| Compound | Symmetry | System | Theory | Remark | Result |
|---|---|---|---|---|---|
| otherwise clean AlAs(110) | - | reaction C2H5* + H* → C2H6(g) (recombinative desorption) at two bonded surface atoms (Al-C2H5 and As-H), 1.36 nm² cell | transition-state theory on RPBE//r2SCAN+rVV10 | r2SCAN+rVV10 missed its lab check on barriers; a higher saddle may lie on the way | log10 of the rate coefficient for crossing the barrier, in s⁻¹, at 400 °C 3.9; log10 of the rate coefficient for crossing the barrier, in s⁻¹, at 550 °C 5.5; log10 of the rate coefficient for crossing the barrier, in s⁻¹, at 700 °C 6.7 |
| an N vacancy with added 2 H near the interface of SiO2 on the polar faces of GaN | - | 1.3 Å into the GaN from interface 1, the Ga face, (0001), of GaN against SiO2 | TASK | one site in one model; the passivant doesn't stay bonded at the defect; the defect moves or rebonds away from this site; includes a wider rearrangement of the stack; its depth differs with its charge; the same calculation in HSE06 missed its lab check | +5/+1 CTL relative to the GaN VBM 0.86 eV |
| the reaction CO* → C* + O* on Si/Ti-terminated C54-TiSi2(131) (axes a < b < c) | - | - | harmonic transition-state theory on RPBE//rev-vdW-DF2 | the surface itself rearranges | lg(k_rev/s⁻¹) at 300 °C, site-normalised, unit coverages -4.1 |
| individual Ir adatom on Au(111) at +3% (tensile) in-plane biaxial strain | - | - | r2SCAN+rVV10 | this method missed its lab check on metal adatoms; functionals disagree on its spin; one such structure, met by chance | adsorption energy vs. the gas-phase atom in the incorporated or restructured geometry -5.265 eV |
| 4H-CSi | - | carbon–scandium complex (C_Si–Sc_Si), 4H polytype, charge 0, spin 1/2, on the hexagonal site of Si and the quasi-cubic site of Si, about Cs symmetry, nucleus: Sc with 4 C at 2.10 to 2.23 Å, part of the defect, 3.0 Å from the atom with the most spin | HSE06 hybrid DFT | - | net spin within the atom's Voronoi cell 0.009 electrons; integrated p spin density inside the atomic PAW sphere 0.002 electrons; atomic d spin population ρ_d (PAW sphere) 0.006 electrons |
| heterostructure of SiO2 on 4H-SiC with (11-20) substrate orientation | - | O vacancy with added H (charge -1; 0.8 Å into the amorphous SiO2 from the interface; nearest its centre are O at 1.2 Å, Si at 1.3 Å and H at 1.3 Å) in a stack | PBEsol on HSE06 geometries | atoms' shifts narrowly missed their lab check; one small model of the interface; its carriers may lie in a trap of the stack's own; the passivant doesn't stay bonded at the defect | initial-state O 1s XPS shift produced by the defect at a single atomic site 1.2 Å from its center -1.69 eV; initial-state Si 2p XPS shift produced by the defect at a single atomic site 1.3 Å from its center -0.73 eV; initial-state Si 2p XPS shift produced by the defect at a single atomic site 2.2 Å from its center -0.62 eV; initial-state C 1s XPS shift produced by the defect at a single atomic site 2.5 Å from its center -3.21 eV; initial-state O 1s XPS shift produced by the defect at a single atomic site 2.6 Å from its center -0.77 eV; initial-state O 1s XPS shift produced by the defect at a single atomic site 2.8 Å from its center -0.34 eV |
| SiH4 on Ni/Si-terminated NiSi(111) in the presence of preadsorbed CH2CHCH2 (1.7 × 10¹⁴ cm⁻²) | - | 1.16 nm² of surface per periodic cell | optB88-vdW//rev-vdW-DF2 | the same calculation in rev-vdW-DF2 missed its lab check on clean surfaces; it may split as it lands | adsorption energy ΔE_ads (exothermic negative) -0.21 eV |
| MgO | Fm-3m | scandium–scandium complex (Sc_Mg–Sc_Mg), charge 0, spin 1, about D2h symmetry, nucleus: Sc with 6 O at 2.17 to 2.25 Å, part of the defect and with the most spin, mean of 2 alike | r2SCAN on HSE06 geometries | - | net spin within the atom's Voronoi cell 0.752 electrons |
| one-third dissociated H2S monolayer on zinc-blende ZnS(110) (one molecule per surface Zn, fragments SH and H) | - | band of the symmetric S-H stretch of hydrogen-bonded SH2 bonded to Zn (one mode per cell) at the reacting site after the step S-H* + MoO2Cl2 → S-MoO2Cl* + HCl, cell covering 1.2 square nanometres | rev-vdW-DF2 | the product may have lower forms | mean bond length ⟨r⟩ of the stretching bonds 1.384 angstrom |
| amorphous gallium-zinc oxide (1:1 Ga:Zn) | - | O atom (bonded to 4 Zn; 2.91 Å from the defect) at an O vacancy (charge 0; the missing O was bonded to 1 Ga and 3 Zn; nearest metals Zn at 1.6 Å, Ga at 1.6 Å, Zn at 1.8 Å, Ga at 3.0 Å and Zn at 3.0 Å) | r2SCAN meta-GGA | not checked against measurements; a learned potential made the glass; with the core hole its sign may differ | initial-state contribution to the O 1s binding energy shift from the average over O atoms in the defect-free film 0.46 eV; initial-state O 1s core-level shift (CLS) from the same atom's binding energy in the pristine structure 0.04 eV |
| B diffusion into the Ru(10-11) surface | - | B areal density 1.5 nm⁻², from the energetically preferred site in the top 2.15 Å to that 2.15–4.3 Å below the surface | BEEF-vdW + harmonic transition-state theory on rescaled rev-vdW-DF2 geometries and vibrations | not checked against measurements; a host atom moved far off its site | log10 of the rate coefficient in 1/s at 200 °C -10.0; log10 of the rate coefficient in 1/s at 300 °C -6.1; log10 of the rate coefficient in 1/s at 400 °C -3.3 |
| gas-phase abstraction Rh(EtCp)(CO)2 + O → Rh(cyclo[C(CH2CH2)CHCHCHCH])(CO)2 + OH | - | - | ωB97X-D3(BJ) | - | first product's Hirshfeld charge on rhodium 0.21 e; distance between the newly bonded O and H atoms in the second product 0.98 angstrom; O–H Mayer bond order in the second product (new bond) 0.99; O Hirshfeld charge (product 2) -0.17 e |
| CNTi2 | I41/amd | potassium on the titanium site, alloy with ordered site occupancies | PBEsol on r2SCAN geometries | not checked against measurements | K impurity formation energy, referenced to bulk K and bulk Ti 9.05 eV |
| amorphous indium-zinc oxide (1:3 In:Zn) | - | Zn atom (bonded to 4 O; 3.64 Å from the defect) at an O vacancy with one H 3.7 Å away (charge -1; as H on metal; the missing O was bonded to 4 Zn; the metals nearest to the vacant site are Zn at 1.3 Å, Zn at 1.7 Å, Zn at 1.7 Å, Zn at 2.8 Å and In at 3.3 Å) | LAK on r2SCAN geometries | such values missed their lab check; a learned potential made the glass; it may ionize in a larger cell; metals trap two of the electrons, and in HSE06 such forms are almost never as stable as charge +1; includes a lasting rearrangement of the glass | ⁶⁷Zn quadrupolar coupling constant C_Q 28.5 MHz |
| splitting of surface-bound TaF5 into adsorbed TaF4 and one fluorine adatom on the silicon-terminated (10-12) face of TaSi2 precovered with 6.5 iodine atoms per square nanometer | - | 1.53 nm² of surface per periodic cell | harmonic transition-state theory on RPBE//rev-vdW-DF2 | the surface itself rearranges; an adsorbed state may be short-lived; the search may have missed a lower arrangement of the layer; may be too fast, as any rise to the separated fragments isn't counted; the reactant is unbound in this method, so this means little | base-10 logarithm of the forward reaction rate constant in s⁻¹ at 200 °C -8.8; base-10 logarithm of the forward reaction rate constant in s⁻¹ at 300 °C -5.2; base-10 logarithm of the forward reaction rate constant in s⁻¹ at 400 °C -2.7 |
| conversion of Ir(acac)(CO)2* to co-adsorbed Ir(acac)(CO)* and CO* on Ir(111) covered beforehand with 5.0 C2H5 per nm² | - | 1.61 nm² cell, acac: acetylacetonate | harmonic transition-state theory on RPBE//rev-vdW-DF2 | may be too fast, as any rise to the separated fragments isn't counted; the reactant is unbound in this method, so this means little | base-10 logarithm of the forward reaction rate constant in s⁻¹ at 200 °C 10.4; base-10 logarithm of the forward reaction rate constant in s⁻¹ at 300 °C 10.9; base-10 logarithm of the forward reaction rate constant in s⁻¹ at 400 °C 11.2 |
| 4-atom Sb cluster on the bare TaC(100) surface | - | minimum-energy configuration found, non-reacted with the surface | RPBE | the same calculation in r2SCAN+rVV10 missed its lab check | energy gain per atom on clustering of isolated adatoms (positive if clustering is favourable) -0.15 eV; reaction energy for cluster(N) → cluster(N−1) + isolated adatom, all adsorbed 0.17 eV; binding energy per atom relative to free atoms (positive = bound) 2.47 eV; fragmentation energy into adsorbed clusters of 2 and 2 atoms 0.98 eV |
| wurtzite GaN | P63mc | As on N's site next to P on N's site, charge +1, spin 1/2, about C1 symmetry | r2SCAN on HSE06 geometries | - | total arsenic spin population 0.28 electrons; total gallium spin population 0.18 electrons; total nitrogen spin population 0.29 electrons; total phosphorus spin population 0.24 electrons |
| hydroxylated α-Al2O3(0001), with 15.3 bridging OH per nm² | - | N atom (in a molecule with no bond to the surface; bonded to 2 C and Si; accepting an H bond from O; one of 3 alike) of intact adsorbed SiH(NMe2)3, coverage 0.73 per nm² | HSE06 ΔSCF on r2SCAN+rVV10 geometries | its lab check passed, but had no case like this | N 1s core ionization energy (relative to the vacuum level of the surface with no adsorbate, calibrated using one experimental peak) 402.80 eV |
| β-Si3N4(0001) with 6.0 NH2/nm² and 6.0 NH/nm² | - | band of the N-H stretch of hydrogen-bonded NH2 bonded to Hf and Si (the lower in wavenumber of 2 such; one mode per cell) at the reacting site after the step N-HfCl3* + NH3 → N-HfCl2(NH2)* + HCl (earlier: HfCl4 binds at N-H and loses Cl as HCl), cell covering 1.5 square nanometres | r2SCAN+rVV10 | such values missed their lab check in r2SCAN+rVV10; the product may have lower forms; rough for a hydrogen-bonded group | anharmonic vibrational frequency in the Morse approximation 3003 cm^-1 |
| SiO2 on (001)-oriented Si0.5Ge0.5 strained to match the silicon lattice | - | O atom (bonded to 2 Si at 1.62 to 1.64 Å with an angle of 132°; 3.1 Å from the defect's centre; 2.9 Å into the amorphous SiO2 from the interface) at an O vacancy (charge 0; 0.2 Å into the Si0.5Ge0.5 from the interface) in a stack | HSE06 hybrid DFT | one small model of the interface; the alloy is an ordered stand-in | net charge on O from ground-state IAO population analysis -0.92 e |
| ordered Mg0.125Zn0.875Se | F-43m | germanium on the zinc site, chemically ordered alloy, 4b site, 4 Se neighbors, mean bond length 2.47 Å | r2SCAN with HSE06 band edges | the host's gap may be too narrow | (2+/+) level relative to the valence band maximum 0.95 eV; (2+/+) level's depth below the conduction band minimum 1.55 eV; (+/0) level relative to the valence band maximum 1.29 eV; donor ionization energy (+/0) 1.21 eV |
| an extra Pd atom in amorphous HfO2 | - | mean over cells' lowest sites | DD-PBE0 on r2SCAN geometries | not checked against measurements; a learned potential made the glass | (2+/+) level relative to the valence band maximum 2.53 eV; (+/0) level relative to the valence band maximum 2.97 eV |
| amorphous SiO2 (OH/Si = 1/6, modeled as Si36O75H6) | - | reaction Si-O + HBr → Si-Br + H-O of one molecule with one Si-O bond, breaking one 1.64 Å bond, chosen for its low saddle-point energy, between an attacked Si with 4 O ligands and a leaving O linking 2 Si at an angle of 125° | transition-state theory on r2SCAN+rVV10 | not checked against measurements; the glass is a bond-switching model; may be several orders of magnitude too high; the highest of 2 saddles; rough, as the saddle's unstable mode wasn't resolved; a higher saddle may lie on the way; no tunnelling or back reaction | log10 of the rate constant in s⁻¹ from the pre-reaction complex at 25 °C -9.4; log10 of the number of reactions per bond per second at 25 °C when equilibrated with the gas at 1 bar -9.4 |